First-principles data

| Crystal | Symmetry | Theory | K0 [GPa] |
|---|---|---|---|
| La2Ir4GaGe3 | P-4m2 | SevenNet-0 (machine-learned potential) | 131 |